First-principles data

Task: estimate the AM05 result for SnInNb6 (Pm-3) (remark: doubtful: it includes the strain energy of another functional's geometry).
Answer: E_mix (ref. Nb3Sn and Nb3In, both Pm-3n) 0.482 meV/atom